Relaxed structures from a DFT study of a neutral Al atom on Ge's site in clean Ge(111)-2×2 with adatoms

They can include metastable forms and reference structures, such as a clean host or a free molecule. Learned potentials proposed many of the starting structures, and made any amorphous part.

A slab (AlGe122H12), relaxed in r2SCAN+rVV10 with the first 36 atoms held:
135
Lattice="13.8573 0 0 6.9286 12.0007 0 0 0 30" pbc="T T F"
H 4.619 0 6
H 11.548 0 6
H 1.155 2 6
H 8.083 2 6
H 4.619 4 6
H 11.548 4 6
H 8.083 6 6
H 15.012 6 6
H 4.619 8.001 6
H 11.548 8.001 6
H 8.083 10.001 6
H 15.012 10.001 6
Ge 4.619 0 7.54
Ge 11.548 0 7.54
Ge 1.155 2 7.54
Ge 8.083 2 7.54
Ge 4.619 4 7.54
Ge 11.548 4 7.54
Ge 8.083 6 7.54
Ge 15.012 6 7.54
Ge 4.619 8.001 7.54
Ge 11.548 8.001 7.54
Ge 8.083 10.001 7.54
Ge 15.012 10.001 7.54
Ge 0 0 8.357
Ge 6.929 0 8.357
Ge 3.464 2 8.357
Ge 10.393 2 8.357
Ge 6.929 4 8.357
Ge 13.857 4 8.357
Ge 3.464 6 8.357
Ge 10.393 6 8.357
Ge 6.929 8.001 8.357
Ge 13.857 8.001 8.357
Ge 10.393 10.001 8.357
Ge 17.322 10.001 8.357
Ge 0.005 0.008 10.792
Ge 3.457 2.001 10.792
Ge 10.391 2.001 10.804
Ge 6.934 4.008 10.793
Ge 13.859 3.992 10.789
Ge 3.466 5.999 10.805
Ge 10.382 5.999 10.792
Ge 6.933 7.991 10.792
Ge 13.863 8.008 10.792
Ge 10.395 10.002 10.802
Ge 17.313 9.997 10.79
Ge 13.862 11.996 10.791
Ge 2.31 0.002 11.63
Ge 5.774 2.002 11.572
Ge 12.703 2 11.627
Ge 9.236 4.001 11.637
Ge 16.162 3.998 11.623
Ge 5.777 5.999 11.635
Ge 12.701 6.001 11.565
Ge 9.239 8.002 11.623
Ge 16.167 7.999 11.63
Ge 5.774 10 11.564
Ge 12.706 10.003 11.627
Ge 16.167 11.996 11.623
Ge 5.778 2.009 14
Ge 12.702 5.999 13.99
Ge 5.773 9.999 13.989
Ge 2.308 0.009 14.087
Ge 12.709 2 14.083
Ge 2.305 3.991 14.076
Ge 9.226 4.008 14.095
Ge 5.789 5.992 14.092
Ge 9.234 7.991 14.075
Ge 16.165 8.005 14.087
Ge 12.713 10.004 14.083
Ge 16.163 11.992 14.075
Ge 4.638 0.033 14.866
Ge 8.057 1.989 14.878
Ge 15.009 2.004 14.943
Ge 4.619 3.977 14.878
Ge 11.56 4.029 14.863
Ge 14.979 5.998 14.863
Ge 4.638 8.025 14.862
Ge 11.562 7.979 14.855
Ge 8.052 10 14.856
Ge 15.014 10.002 14.943
Ge 18.488 11.975 14.859
Ge 8.089 6.013 14.964
Ge 4.667 0.088 17.321
Ge 7.989 2.018 17.325
Ge 4.678 3.931 17.323
Ge 11.58 4.078 17.315
Ge 14.917 6.003 17.316
Ge 11.602 7.937 17.306
Ge 4.667 8.068 17.314
Ge 7.994 10.011 17.307
Ge 18.521 11.923 17.312
Ge 15.001 1.997 17.416
Ge 8.083 5.992 17.427
Ge 15.017 9.993 17.416
Ge 10.379 1.998 17.74
Ge 17.308 5.996 17.74
Ge 10.389 10.017 17.736
Ge 6.947 0 18.267
Ge 13.852 0.011 18.264
Ge 3.443 2.028 18.257
Al 6.93 4.024 18.337
Ge 13.849 4 18.275
Ge 10.381 6.031 18.256
Ge 6.946 8.004 18.263
Ge 13.856 8.015 18.268
Ge 17.317 10.002 18.269
Ge 10.387 2.004 20.138
Ge 3.487 5.99 20.138
Ge 10.397 9.986 20.129
Ge 6.841 0.155 20.772
Ge 3.632 1.995 20.76
Ge 6.842 3.833 20.829
Ge 13.766 4.146 20.772
Ge 10.556 5.984 20.754
Ge 13.778 7.848 20.758
Ge 6.836 8.143 20.762
Ge 17.485 9.988 20.763
Ge 6.848 11.847 20.755
Ge 9.293 0.098 21.302
Ge 12.593 1.997 21.308
Ge 9.277 3.906 21.344
Ge 16.214 4.102 21.299
Ge 5.672 5.991 21.342
Ge 16.214 7.904 21.312
Ge 9.284 8.091 21.299
Ge 12.593 10.005 21.299
Ge 9.29 11.907 21.296
Ge 12.686 6.015 22.035
Ge 19.62 10.012 22.034
Ge 5.744 1.989 22.083
Ge 10.415 1.993 22.747
Ge 17.298 6.018 22.746
Ge 10.384 10.002 22.729

A slab (AlGe122H12), relaxed in r2SCAN+rVV10 with the first 36 atoms held:
135
Lattice="13.8573 0 0 6.9286 12.0007 0 0 0 30" pbc="T T F"
H 4.619 0 6
H 11.548 0 6
H 1.155 2 6
H 8.083 2 6
H 4.619 4 6
H 11.548 4 6
H 8.083 6 6
H 15.012 6 6
H 4.619 8.001 6
H 11.548 8.001 6
H 8.083 10.001 6
H 15.012 10.001 6
Ge 4.619 0 7.54
Ge 11.548 0 7.54
Ge 1.155 2 7.54
Ge 8.083 2 7.54
Ge 4.619 4 7.54
Ge 11.548 4 7.54
Ge 8.083 6 7.54
Ge 15.012 6 7.54
Ge 4.619 8.001 7.54
Ge 11.548 8.001 7.54
Ge 8.083 10.001 7.54
Ge 15.012 10.001 7.54
Ge 0 0 8.357
Ge 6.929 0 8.357
Ge 3.464 2 8.357
Ge 10.393 2 8.357
Ge 6.929 4 8.357
Ge 13.857 4 8.357
Ge 3.464 6 8.357
Ge 10.393 6 8.357
Ge 6.929 8.001 8.357
Ge 13.857 8.001 8.357
Ge 10.393 10.001 8.357
Ge 17.322 10.001 8.357
Ge 13.86 0.012 10.794
Ge 3.461 1.998 10.794
Ge 10.383 2.017 10.794
Ge 6.955 4.006 10.784
Ge 13.859 3.992 10.793
Ge 3.471 5.999 10.806
Ge 10.375 5.981 10.784
Ge 6.935 7.989 10.793
Ge 13.861 8.002 10.794
Ge 10.391 9.994 10.806
Ge 17.31 10.004 10.794
Ge 13.863 11.995 10.793
Ge 2.308 0.001 11.631
Ge 9.239 0.009 11.632
Ge 5.779 2.008 11.572
Ge 12.694 2.004 11.632
Ge 2.308 3.999 11.627
Ge 5.783 5.994 11.634
Ge 12.693 6 11.572
Ge 9.239 7.99 11.634
Ge 16.167 8.002 11.63
Ge 12.704 10.002 11.627
Ge 19.63 10.002 11.564
Ge 9.237 4.002 11.652
Ge 5.78 1.977 14.003
Ge 12.719 5.984 14.003
Ge 19.628 10.006 13.99
Ge 2.303 0.004 14.088
Ge 12.721 2.015 14.093
Ge 2.313 3.99 14.085
Al 9.234 4.008 14.102
Ge 5.793 6.014 14.095
Ge 9.217 7.99 14.095
Ge 16.166 8.008 14.088
Ge 12.71 9.992 14.085
Ge 16.145 11.992 14.093
Ge 4.623 0.02 14.862
Ge 1.159 2.001 14.944
Ge 8.046 2.004 14.868
Ge 4.644 3.976 14.854
Ge 11.563 4.035 14.868
Ge 14.993 6.007 14.861
Ge 11.557 7.967 14.854
Ge 18.487 8.039 14.86
Ge 8.045 10.011 14.86
Ge 15.009 9.997 14.944
Ge 18.483 11.99 14.854
Ge 8.081 6.004 14.961
Ge 4.662 0.075 17.316
Ge 7.981 1.986 17.309
Ge 4.667 3.926 17.308
Ge 11.611 4.081 17.309
Ge 14.926 6.001 17.315
Ge 11.588 7.922 17.308
Ge 18.519 8.084 17.313
Ge 7.99 10.005 17.313
Ge 18.514 11.935 17.307
Ge 15.011 2.005 17.418
Ge 8.07 6.024 17.418
Ge 15.008 10.004 17.418
Ge 10.383 2.018 17.74
Ge 17.322 6.008 17.747
Ge 10.386 10.004 17.747
Ge 13.852 0.016 18.274
Ge 3.456 2.008 18.275
Ge 6.934 4.014 18.272
Ge 13.862 4.003 18.297
Ge 10.378 6.002 18.272
Ge 6.921 8.013 18.301
Ge 13.854 8.011 18.274
Ge 17.31 10.013 18.274
Ge 13.853 11.998 18.297
Ge 10.388 2.009 20.138
Ge 17.319 6.01 20.143
Ge 10.386 10.008 20.143
Ge 6.835 0.152 20.791
Ge 3.628 2.004 20.773
Ge 6.842 3.863 20.769
Ge 13.773 4.158 20.791
Ge 10.555 6.007 20.769
Ge 13.772 7.861 20.773
Ge 6.833 8.165 20.793
Ge 17.485 10.008 20.772
Ge 20.698 11.863 20.772
Ge 9.285 0.105 21.309
Ge 12.588 2.012 21.309
Ge 9.286 3.918 21.31
Ge 16.219 4.105 21.315
Ge 5.663 6.013 21.313
Ge 16.216 7.918 21.312
Ge 9.282 8.103 21.313
Ge 12.586 10.007 21.315
Ge 9.285 11.917 21.312
Ge 5.763 2.022 22.044
Ge 12.689 6.021 22.045
Ge 19.614 10.03 22.053
Ge 10.387 2.01 22.745
Ge 17.321 6.012 22.748
Ge 10.383 10.006 22.748

A slab (AlGe122H12), relaxed in r2SCAN+rVV10 with the first 36 atoms held:
135
Lattice="13.8573 0 0 6.9286 12.0007 0 0 0 30" pbc="T T F"
H 4.619 0 6
H 11.548 0 6
H 1.155 2 6
H 8.083 2 6
H 4.619 4 6
H 11.548 4 6
H 8.083 6 6
H 15.012 6 6
H 4.619 8.001 6
H 11.548 8.001 6
H 8.083 10.001 6
H 15.012 10.001 6
Ge 4.619 0 7.54
Ge 11.548 0 7.54
Ge 1.155 2 7.54
Ge 8.083 2 7.54
Ge 4.619 4 7.54
Ge 11.548 4 7.54
Ge 8.083 6 7.54
Ge 15.012 6 7.54
Ge 4.619 8.001 7.54
Ge 11.548 8.001 7.54
Ge 8.083 10.001 7.54
Ge 15.012 10.001 7.54
Ge 0 0 8.357
Ge 6.929 0 8.357
Ge 3.464 2 8.357
Ge 10.393 2 8.357
Ge 6.929 4 8.357
Ge 13.857 4 8.357
Ge 3.464 6 8.357
Ge 10.393 6 8.357
Ge 6.929 8.001 8.357
Ge 13.857 8.001 8.357
Ge 10.393 10.001 8.357
Ge 17.322 10.001 8.357
Ge 0.011 0.007 10.794
Ge 6.924 0.008 10.783
Ge 3.473 1.998 10.784
Ge 10.39 1.999 10.806
Ge 6.926 3.992 10.784
Ge 13.867 3.992 10.793
Ge 3.467 5.996 10.806
Ge 10.381 5.994 10.794
Ge 6.931 7.987 10.793
Ge 13.86 8.013 10.794
Ge 10.395 10.002 10.806
Ge 17.309 10.004 10.794
Ge 2.315 0.007 11.637
Ge 9.227 0.002 11.634
Ge 5.773 2.002 11.582
Ge 12.703 2.001 11.627
Ge 2.314 3.993 11.633
Ge 9.229 3.999 11.637
Ge 5.778 5.993 11.634
Ge 12.702 6.002 11.563
Ge 9.237 8 11.627
Ge 16.166 8.002 11.629
Ge 12.706 10.011 11.633
Ge 19.63 10.002 11.564
Al 5.774 1.999 14.001
Ge 12.705 6 13.988
Ge 5.773 9.999 13.988
Ge 9.244 0.006 14.095
Ge 12.719 1.998 14.085
Ge 9.249 3.992 14.101
Ge 16.169 4.007 14.095
Ge 5.767 6.002 14.095
Ge 9.231 7.986 14.085
Ge 16.159 8.014 14.088
Ge 12.694 9.999 14.095
Ge 9.24 11.988 14.101
Ge 4.63 0.029 14.863
Ge 1.163 2.003 14.939
Ge 8.053 2.005 14.863
Ge 4.629 3.982 14.864
Ge 11.576 4.036 14.859
Ge 8.077 5.995 14.939
Ge 14.972 6.012 14.86
Ge 11.56 7.969 14.858
Ge 18.487 8.042 14.861
Ge 8.039 9.994 14.859
Ge 15.004 10.015 14.94
Ge 18.498 11.974 14.858
Ge 4.654 0.067 17.312
Ge 8.008 2.004 17.311
Ge 4.654 3.939 17.311
Ge 11.593 4.079 17.313
Ge 14.921 6.006 17.314
Ge 11.589 7.926 17.311
Ge 18.517 8.083 17.313
Ge 7.993 10.001 17.313
Ge 18.52 11.928 17.311
Ge 1.157 2.003 17.413
Ge 8.081 6 17.413
Ge 15.008 10.007 17.413
Ge 10.392 2.009 17.754
Ge 17.315 6.013 17.756
Ge 10.386 10.005 17.754
Ge 6.925 0.007 18.275
Ge 13.857 0.014 18.275
Ge 3.459 2.009 18.272
Ge 6.924 4.009 18.272
Ge 13.859 4.001 18.281
Ge 10.381 6.008 18.275
Ge 6.927 7.999 18.281
Ge 13.854 8.018 18.277
Ge 17.308 10.012 18.277
Ge 10.39 2.007 20.149
Ge 17.315 6.011 20.15
Ge 10.39 10.008 20.149
Ge 6.839 0.157 20.776
Ge 3.627 2.006 20.77
Ge 6.843 3.863 20.77
Ge 13.768 4.158 20.781
Ge 10.557 6.003 20.773
Ge 13.77 7.862 20.775
Ge 6.838 8.157 20.78
Ge 17.486 10.008 20.775
Ge 20.702 11.86 20.773
Ge 9.285 0.105 21.309
Ge 12.594 2.01 21.309
Ge 9.287 3.916 21.313
Ge 16.215 4.105 21.308
Ge 5.66 6.012 21.307
Ge 16.212 7.923 21.317
Ge 9.284 8.101 21.308
Ge 12.589 10.013 21.309
Ge 9.288 11.916 21.313
Ge 5.764 2.019 22.042
Ge 12.692 6.018 22.044
Ge 19.621 10.019 22.045
Ge 10.395 2.009 22.753
Ge 17.314 6.015 22.752
Ge 10.384 10.004 22.753

A slab (AlGe122H12, net moment 1 μB), relaxed in r2SCAN+rVV10 with the first 36 atoms held:
135
Lattice="13.8573 0 0 6.9286 12.0007 0 0 0 30" pbc="T T F"
H 4.619 0 6
H 11.548 0 6
H 1.155 2 6
H 8.083 2 6
H 4.619 4 6
H 11.548 4 6
H 8.083 6 6
H 15.012 6 6
H 4.619 8.001 6
H 11.548 8.001 6
H 8.083 10.001 6
H 15.012 10.001 6
Ge 4.619 0 7.54
Ge 11.548 0 7.54
Ge 1.155 2 7.54
Ge 8.083 2 7.54
Ge 4.619 4 7.54
Ge 11.548 4 7.54
Ge 8.083 6 7.54
Ge 15.012 6 7.54
Ge 4.619 8.001 7.54
Ge 11.548 8.001 7.54
Ge 8.083 10.001 7.54
Ge 15.012 10.001 7.54
Ge 0 0 8.357
Ge 6.929 0 8.357
Ge 3.464 2 8.357
Ge 10.393 2 8.357
Ge 6.929 4 8.357
Ge 13.857 4 8.357
Ge 3.464 6 8.357
Ge 10.393 6 8.357
Ge 6.929 8.001 8.357
Ge 13.857 8.001 8.357
Ge 10.393 10.001 8.357
Ge 17.322 10.001 8.357
Ge 13.86 0.01 10.792
Ge 3.455 2.001 10.792
Ge 10.391 2.001 10.803
Ge 6.934 4.009 10.792
Ge 13.86 3.992 10.792
Ge 3.464 6 10.803
Ge 10.383 6 10.792
Ge 6.932 7.995 10.792
Ge 13.861 8.008 10.791
Ge 10.393 10.002 10.803
Ge 17.312 10.002 10.792
Ge 13.863 11.994 10.792
Ge 2.308 0.001 11.626
Ge 9.238 -0.001 11.63
Ge 5.774 2 11.562
Ge 12.701 2 11.629
Ge 2.308 3.999 11.626
Ge 9.238 4 11.63
Ge 5.776 6 11.626
Ge 12.702 6 11.563
Ge 9.238 8 11.625
Ge 16.167 8.001 11.624
Ge 5.774 10.001 11.563
Ge 12.704 10.001 11.626
Ge 5.78 2 13.988
Ge 12.699 5.995 13.989
Ge 19.628 10.006 13.989
Ge 2.304 0.008 14.083
Ge 12.702 2 14.085
Ge 2.304 3.992 14.083
Ge 9.237 4.006 14.087
Ge 5.783 6.003 14.083
Ge 9.235 7.997 14.081
Ge 16.164 8.004 14.08
Ge 12.712 9.998 14.083
Ge 16.166 11.995 14.088
Ge 4.636 0.027 14.851
Ge 8.053 1.999 14.865
Ge 15.005 1.999 14.933
Ge 4.636 3.972 14.85
Ge 11.564 4.028 14.871
Ge 8.087 6.002 14.933
Ge 14.979 5.999 14.856
Ge 4.636 8.028 14.856
Ge 11.564 7.971 14.855
Ge 8.051 10.001 14.856
Ge 15.016 9.997 14.933
Ge 18.493 11.972 14.872
Ge 4.663 0.067 17.308
Ge 8.025 2.001 17.316
Ge 4.663 3.933 17.307
Ge 11.582 4.063 17.32
Ge 14.918 5.995 17.312
Ge 11.589 7.917 17.311
Ge 18.517 8.084 17.312
Ge 7.99 10.008 17.312
Ge 18.511 11.939 17.321
Ge 14.985 2.001 17.403
Ge 8.095 6.016 17.404
Ge 15.024 9.987 17.404
Ge 17.318 6.005 17.73
Ge 10.39 9.993 17.73
Ge 10.401 2 17.841
Ge 3.442 2 18.218
Ge 6.942 4.013 18.233
Ge 13.871 11.988 18.233
Ge 13.854 0.005 18.279
Ge 13.854 3.995 18.278
Ge 10.39 5.996 18.278
Ge 6.93 7.997 18.264
Ge 13.86 8.004 18.265
Ge 17.318 10.005 18.279
Ge 17.303 6.027 20.128
Ge 10.374 9.998 20.128
Ge 10.397 2.009 20.206
Ge 6.955 0.002 20.736
Ge 3.473 2.007 20.723
Ge 6.951 4.007 20.736
Ge 13.742 4.119 20.777
Ge 10.545 5.99 20.776
Ge 13.767 7.839 20.768
Ge 6.842 8.17 20.768
Ge 17.473 10.023 20.778
Ge 20.668 11.889 20.778
Ge 16.184 4.138 21.306
Ge 5.642 6.043 21.305
Ge 16.211 7.928 21.292
Ge 9.286 8.083 21.287
Ge 12.57 9.965 21.306
Ge 9.253 11.874 21.311
Ge 12.6 2.003 21.444
Ge 9.333 0.092 21.463
Ge 5.784 2.003 21.453
Ge 9.331 3.919 21.463
Ge 12.693 5.991 22.019
Ge 19.622 10.013 22.019
Ge 17.308 6.022 22.741
Ge 10.379 9.983 22.741
Al 10.414 2.005 22.81

A slab (AlGe122H12, net moment 1 μB), relaxed in r2SCAN+rVV10 with the first 36 atoms held:
135
Lattice="13.8573 0 0 6.9286 12.0007 0 0 0 30" pbc="T T F"
H 4.619 0 6
H 11.548 0 6
H 1.155 2 6
H 8.083 2 6
H 4.619 4 6
H 11.548 4 6
H 8.083 6 6
H 15.012 6 6
H 4.619 8.001 6
H 11.548 8.001 6
H 8.083 10.001 6
H 15.012 10.001 6
Ge 4.619 0 7.54
Ge 11.548 0 7.54
Ge 1.155 2 7.54
Ge 8.083 2 7.54
Ge 4.619 4 7.54
Ge 11.548 4 7.54
Ge 8.083 6 7.54
Ge 15.012 6 7.54
Ge 4.619 8.001 7.54
Ge 11.548 8.001 7.54
Ge 8.083 10.001 7.54
Ge 15.012 10.001 7.54
Ge 0 0 8.357
Ge 6.929 0 8.357
Ge 3.464 2 8.357
Ge 10.393 2 8.357
Ge 6.929 4 8.357
Ge 13.857 4 8.357
Ge 3.464 6 8.357
Ge 10.393 6 8.357
Ge 6.929 8.001 8.357
Ge 13.857 8.001 8.357
Ge 10.393 10.001 8.357
Ge 17.322 10.001 8.357
Ge 13.861 0.01 10.792
Ge 3.456 2.001 10.792
Ge 10.392 2.001 10.803
Ge 6.935 4.009 10.792
Ge 13.86 3.992 10.791
Ge 3.465 5.999 10.804
Ge 10.383 6 10.792
Ge 6.932 7.995 10.792
Ge 13.861 8.008 10.791
Ge 10.394 10.002 10.804
Ge 17.311 10.002 10.792
Ge 13.863 11.994 10.791
Ge 2.309 0.001 11.627
Ge 9.238 0 11.63
Ge 5.775 2 11.562
Ge 12.701 2 11.628
Ge 2.307 3.998 11.626
Ge 9.238 4 11.631
Ge 5.777 6 11.626
Ge 12.702 6 11.563
Ge 9.238 7.999 11.624
Ge 16.166 8 11.624
Ge 12.706 10.001 11.625
Ge 19.63 10.003 11.564
Ge 5.779 2 13.988
Ge 12.699 5.996 13.988
Ge 19.627 10.007 13.991
Ge 2.305 0.008 14.084
Ge 12.703 2.001 14.084
Ge 9.237 4.006 14.088
Ge 16.159 3.99 14.083
Ge 5.786 6.001 14.083
Ge 9.235 7.994 14.08
Ge 16.163 8.002 14.08
Ge 12.715 9.999 14.082
Ge 16.165 11.995 14.088
Ge 4.634 3.972 14.848
Ge 4.638 0.026 14.853
Ge 8.053 1.999 14.867
Ge 15.004 1.997 14.935
Ge 11.564 4.028 14.872
Ge 8.089 6.001 14.939
Ge 14.978 5.997 14.857
Ge 4.636 8.027 14.851
Ge 11.565 7.973 14.852
Ge 8.051 9.999 14.852
Ge 15.018 9.996 14.935
Ge 18.49 11.976 14.873
Ge 4.665 0.067 17.311
Ge 7.998 2.009 17.322
Ge 4.655 3.935 17.302
Ge 11.589 4.089 17.325
Ge 14.918 5.992 17.313
Ge 11.591 7.925 17.304
Ge 18.523 8.085 17.304
Ge 7.987 10.003 17.306
Ge 18.502 11.955 17.328
Ge 14.986 1.996 17.406
Ge 8.102 6.006 17.41
Ge 15.027 9.985 17.406
Ge 17.319 6.009 17.725
Ge 10.386 9.995 17.727
Ge 10.379 2.038 17.81
Ge 3.442 1.998 18.221
Ge 6.92 4.018 18.249
Ge 13.873 11.982 18.242
Ge 13.857 3.99 18.288
Ge 10.4 6.017 18.295
Ge 6.934 7.989 18.258
Ge 13.861 8.003 18.264
Ge 17.325 10.003 18.276
Ge 20.781 11.999 18.278
Ge 17.265 6.009 20.121
Ge 10.398 10.011 20.124
Ge 10.48 1.854 20.182
Ge 6.965 0.006 20.747
Ge 3.466 1.987 20.724
Ge 6.922 3.997 20.754
Ge 13.729 4.104 20.793
Ge 10.555 6.005 20.798
Ge 13.785 7.835 20.767
Ge 6.853 8.14 20.761
Ge 17.515 9.955 20.773
Ge 6.845 11.823 20.777
Al 9.348 3.889 21.278
Ge 16.177 4.115 21.31
Ge 5.618 6.024 21.274
Ge 16.212 7.908 21.297
Ge 9.305 8.086 21.264
Ge 12.588 9.957 21.303
Ge 9.269 11.859 21.318
Ge 9.384 0.022 21.403
Ge 12.627 1.927 21.387
Ge 5.767 1.996 21.465
Ge 12.705 6.007 22.018
Ge 5.787 9.971 22.032
Ge 17.315 6.004 22.733
Ge 10.391 9.964 22.734
Ge 10.413 1.991 22.771

A slab (AlGe122H12, net moment 1 μB), relaxed in r2SCAN+rVV10 with the first 36 atoms held:
135
Lattice="13.8573 0 0 6.9286 12.0007 0 0 0 30" pbc="T T F"
H 4.619 0 6
H 11.548 0 6
H 1.155 2 6
H 8.083 2 6
H 4.619 4 6
H 11.548 4 6
H 8.083 6 6
H 15.012 6 6
H 4.619 8.001 6
H 11.548 8.001 6
H 8.083 10.001 6
H 15.012 10.001 6
Ge 4.619 0 7.54
Ge 11.548 0 7.54
Ge 1.155 2 7.54
Ge 8.083 2 7.54
Ge 4.619 4 7.54
Ge 11.548 4 7.54
Ge 8.083 6 7.54
Ge 15.012 6 7.54
Ge 4.619 8.001 7.54
Ge 11.548 8.001 7.54
Ge 8.083 10.001 7.54
Ge 15.012 10.001 7.54
Ge 0 0 8.357
Ge 6.929 0 8.357
Ge 3.464 2 8.357
Ge 10.393 2 8.357
Ge 6.929 4 8.357
Ge 13.857 4 8.357
Ge 3.464 6 8.357
Ge 10.393 6 8.357
Ge 6.929 8.001 8.357
Ge 13.857 8.001 8.357
Ge 10.393 10.001 8.357
Ge 17.322 10.001 8.357
Ge 13.858 0.01 10.793
Ge 3.452 2.001 10.79
Ge 10.392 2.001 10.805
Ge 6.936 4.008 10.793
Ge 13.858 3.991 10.792
Ge 3.465 6 10.804
Ge 10.383 5.998 10.793
Ge 6.934 7.991 10.79
Ge 13.863 8.011 10.79
Ge 10.393 10.002 10.804
Ge 17.312 10.004 10.793
Ge 13.864 11.995 10.792
Ge 2.307 0.001 11.626
Ge 9.239 0.001 11.637
Ge 5.77 2 11.556
Ge 12.7 2 11.636
Ge 9.239 3.999 11.636
Ge 16.164 3.999 11.626
Ge 5.776 5.999 11.626
Ge 12.705 6.004 11.557
Ge 9.239 7.998 11.625
Ge 16.168 8.002 11.624
Ge 5.776 9.997 11.556
Ge 12.705 10.002 11.626
Ge 5.776 2 13.979
Ge 12.702 5.999 13.98
Ge 19.63 10.002 13.979
Ge 2.301 0.009 14.083
Ge 9.241 0.001 14.097
Ge 12.694 2 14.094
Ge 9.241 3.999 14.096
Ge 16.158 3.992 14.084
Ge 5.785 6.001 14.084
Ge 9.236 7.995 14.082
Ge 16.165 8.006 14.081
Ge 12.714 10.001 14.084
Ge 4.633 0.028 14.847
Ge 4.634 3.97 14.846
Ge 8.037 2 14.876
Ge 15.001 2 14.934
Ge 11.572 4.042 14.883
Ge 8.089 5.998 14.934
Ge 14.979 6.002 14.853
Ge 4.638 8.027 14.852
Ge 11.567 7.972 14.852
Ge 8.05 9.998 14.853
Ge 15.018 10.001 14.933
Ge 18.501 11.957 14.882
Ge 4.646 0.064 17.305
Ge 8.011 2.002 17.329
Ge 4.646 3.937 17.304
Ge 11.586 4.073 17.334
Ge 14.928 6.007 17.31
Ge 11.594 7.933 17.309
Ge 4.663 8.068 17.31
Ge 8 9.996 17.31
Ge 18.517 11.927 17.332
Ge 14.977 2.002 17.407
Ge 8.098 6.009 17.407
Ge 15.027 9.995 17.406
Al 10.4 1.997 17.732
Ge 17.316 6.005 17.724
Ge 10.388 9.993 17.724
Ge 3.436 2 18.213
Ge 6.922 4.005 18.208
Ge 13.851 11.998 18.207
Ge 13.854 4.017 18.255
Ge 10.406 6.008 18.255
Ge 6.933 7.991 18.258
Ge 13.862 8.012 18.259
Ge 17.335 9.993 18.254
Ge 6.926 11.986 18.255
Ge 17.307 6.03 20.126
Ge 10.377 10.002 20.127
Ge 10.399 2.017 20.169
Ge 6.927 0.01 20.714
Ge 3.47 2.009 20.717
Ge 6.924 4.004 20.715
Ge 13.753 4.149 20.759
Ge 10.567 6.017 20.759
Ge 13.77 7.845 20.761
Ge 6.845 8.169 20.761
Ge 17.494 10.003 20.758
Ge 20.677 11.863 20.759
Ge 9.341 0.104 21.335
Ge 12.59 2.006 21.322
Ge 9.337 3.915 21.343
Ge 16.189 4.141 21.309
Ge 5.641 6.048 21.311
Ge 16.211 7.927 21.294
Ge 9.286 8.091 21.291
Ge 12.569 9.965 21.311
Ge 9.257 11.877 21.315
Ge 5.775 2.005 21.472
Ge 12.7 6.002 22.029
Ge 19.627 10.007 22.028
Ge 17.307 6.024 22.747
Ge 10.379 9.987 22.748
Ge 10.409 2.005 22.811
